DFT results

When orthorhombic TiMoN (space group Imma, no. 74) (+0.5% [010] uniaxial strain) is calculated with PET-OMAD-S (machine-learned potential), the E_strained − E_unstrained is 0.295 meV per atom and the longitudinal stress in uniaxial tension (+) or compression (−) is 1.604 GPa.
When orthorhombic FeGeSi (space group Cmmm, no. 65) (under biaxial strain of -2% in the (001) plane) is calculated with PET-OMat-S (machine-learned potential), the E_strained − E_unstrained is 11.67 meV per atom and the ⟨σ_∥⟩ (tension positive) is -7.114 GPa.
When tetragonal BaMnSb₂ (space group I4/mmm, no. 139) (-0.75% [110] uniaxial strain) is calculated with MACE-MPA-0 (machine-learned potential), the E_strained − E_unstrained is 0.287 meV per atom and the longitudinal stress in uniaxial tension (+) or compression (−) is -0.403 GPa.
We ran DFT-PBE on tetragonal Ga₅PAs₄ (space group I4̄, no. 82) (under biaxial strain of +1.5% in the (001) plane) and found that its E_strained − E_unstrained is 3.470 meV per atom and its ⟨σ_∥⟩ (tension positive) is 1.584 GPa.
When a two-dimensional (2D) nanosheet of Re₂VS₄Se₂ (in-plane ε_xx = ε_yy = +1%) is calculated with PET-OMAD-S (machine-learned potential), the E_strained − E_unstrained is 2.160 meV per atom and the mean normal membrane stress (tension positive) is 1.177 N/m.
We ran CHGNet 0.3.0 (machine-learned potential) on zinc-blende GaN (space group F4̄3m, no. 216) (under biaxial strain of +2.4% in the (001) plane) and found that its E_strained − E_unstrained is 6.513 meV per atom and its ⟨σ_∥⟩ (tension positive) is 3.397 GPa.
We ran DFT-PBE on InAs (under biaxial strain of -2% in the (001) plane) and found that its E_strained − E_unstrained is 5.740 meV per atom and its ⟨σ_∥⟩ (tension positive) is -1.488 GPa.
We ran DFT-r2SCAN on monoclinic RuFeTe₂Se₂ (space group P2/m, no. 10) ((100) biaxial strain, ε_∥ = +1.5%, ε_⊥ = 0) (remark: doubtful) and found that its E_strained − E_unstrained is 7.298 meV per atom and its ⟨σ_∥⟩ (tension positive) is 3.888 GPa.
We ran PET-OMAD-S (machine-learned potential) on rhombohedral AlGa₃O₆ (space group R3, no. 146) (under biaxial strain of -2% in the (0001) plane) and found that its E_strained − E_unstrained is 11.12 meV per atom and its ⟨σ_∥⟩ (tension positive) is -9.571 GPa.
When monoclinic Y₂Sc₂AlInN₆ (space group P2/m, no. 10) ((001) biaxial strain, ε_∥ = -4.5%, ε_⊥ = 0) is calculated with DFT-r2SCAN, the E_strained − E_unstrained is 85.89 meV per atom and the ⟨σ_∥⟩ (tension positive) is -26.94 GPa.
When rhombohedral Cd₃Hg₂S₃Se₂ (space group R3m, no. 160) (under biaxial strain of -0.5% in the (0001) plane) is calculated with DFT-r2SCAN, the E_strained − E_unstrained is 0.377 meV per atom and the ⟨σ_∥⟩ (tension positive) is -0.447 GPa.
When monoclinic Si₄C (space group Cm, no. 8) ((0001) biaxial strain, ε_∥ = +1%, ε_⊥ = 0) is calculated with GFN1-xTB (tight binding), the E_strained − E_unstrained is 2.535 meV per atom and the ⟨σ_∥⟩ (tension positive) is 2.349 GPa.
When orthorhombic CoNiSi₂ (space group Pmc2₁, no. 26) (under biaxial strain of -1.5% in the (010) plane) is calculated with PET-OMAD-S (machine-learned potential), the E_strained − E_unstrained is 6.120 meV per atom and the ⟨σ_∥⟩ (tension positive) is -5.689 GPa.
We ran DFT-PBEsol on 2H-CuInO₂ ((0001) biaxial strain, ε_∥ = -3.6%, ε_⊥ = 0) and found that its E_strained − E_unstrained is 33.08 meV per atom and its ⟨σ_∥⟩ (tension positive) is -10.94 GPa.
We ran r²SCAN+D3(BJ) on orthorhombic SnF₂Br₂ (space group Cmmm, no. 65) (under biaxial strain of +1.2% in the (010) plane) and found that its E_strained − E_unstrained is 3.015 meV per atom and its ⟨σ_∥⟩ (tension positive) is 1.414 GPa.
When trigonal PbSi₃C₃Sn (space group P3m1, no. 156) (under biaxial strain of -0.8% in the (0001) plane) is calculated with rev-vdW-DF2, the E_strained − E_unstrained is 2.495 meV per atom and the ⟨σ_∥⟩ (tension positive) is -3.227 GPa.